Calculated properties

InSbS3 [C2/m], +1% biaxial strain parallel to (100), zero out-of-plane strain / r2SCAN+D3(BJ) (remark: without LO-TO splitting) / highest Γ-point phonon frequency 316 cm^-1